DFT results

Task: estimate the transition-state theory on optB88-vdW//r2SCAN+rVV10 result for the reaction MoCl5 → MoCl4* + Cl* on clean (111) surface of copper (at a gas pressure of 10 Pa, in a 0.88 nm² simulation cell) (remark: r2SCAN+rVV10 missed its lab check on sticking probabilities; the product can fall back, so it assumes a further step that takes 1 s).
Answer: log10 of the net rate per site in s⁻¹ at 150 °C, ignoring competing reactions 2.0, log10 of the net rate per site in s⁻¹ at 250 °C, ignoring competing reactions 1.6, log10 of the net rate per site in s⁻¹ at 350 °C, ignoring competing reactions 1.3 and log10 of the net rate per site in s⁻¹ at 450 °C, ignoring competing reactions 1.1

Task: estimate the transition-state theory on ωB97M-V//r2SCAN+rVV10 result for the reaction O-H* + HfCp(NMe2)3 → O-Hf(C5H5)(NMe2)2* + HNMe2 (HfCp(NMe2)3 = (cyclopentadienyl)tris(dimethylamido)hafnium) at a full inhibitor layer of butylamine (bound by BuNH2 + OH* → C4H10N* + H2O; 4.2 per nm²), less one molecule per cell, on amorphous HfO2 with 6.7 OH per nm² (1.19 nm² cell, gas at 10 Pa) (remark: not checked against measurements; a surface atom is drawn up, over an unknown barrier; from a constrained structure, not a true saddle; one patch of a glass that a learned potential made; the separated products may be too high; the top may be a constrained point on the way into the layer; with estimated vibrations).
Answer: log10 of the net rate per site in s⁻¹ at 150 °C, ignoring competing reactions -14.8, log10 of the net rate per site in s⁻¹ at 250 °C, ignoring competing reactions -13.4 and log10 of the net rate per site in s⁻¹ at 350 °C, ignoring competing reactions -12.4

Q: What does transition-state theory on HSE06-D3(BJ)//r2SCAN+rVV10 give for the reaction O-H* + Mo(NtBu)2(NMe2)2 → O-Mo(NtBu)2(NMe2)* + HNMe2 (Mo(NtBu)2(NMe2)2 = bis(tert-butylimido)bis(dimethylamido)molybdenum) at a full inhibitor layer of acetylacetone (enol) (bound by Hacac + OH* → C5H7O2* + H2O; 3.6 per nm²) on amorphous Al2O3 with 7.2 OH per nm² (1.11 nm² cell, gas at 10 Pa) (remark: not checked against measurements; a surface atom is drawn up, over an unknown barrier; an unconfirmed saddle; crowded by its periodic images; one patch of a glass that a learned potential made; the slab has a lower form; with estimated vibrations)?
A: The log10 of the net rate per site in s⁻¹ at 150 °C, ignoring competing reactions is -18.2, the log10 of the net rate per site in s⁻¹ at 250 °C, ignoring competing reactions is -15.9 and the log10 of the net rate per site in s⁻¹ at 350 °C, ignoring competing reactions is -14.2.

Task: estimate the transition-state theory on rev-vdW-DF2//r2SCAN+rVV10 result for the reaction MoO2Br2 → MoO2Br* + Br* at a full inhibitor layer of acetic acid (bound by AcOH → C2H3O* + O* + ½ H2; 3.9 per nm²) on clean (110) surface of molybdenum (at a gas pressure of 10 Pa, in a 1.54 nm² simulation cell) (remark: not checked against measurements; an unconfirmed saddle; the product can fall back, so it assumes a further step that takes 1 s; with estimated vibrations).
Answer: log10 of the net rate per site in s⁻¹ at 250 °C, ignoring competing reactions 1.6, log10 of the net rate per site in s⁻¹ at 400 °C, ignoring competing reactions -0.9 and log10 of the net rate per site in s⁻¹ at 550 °C, ignoring competing reactions -3.3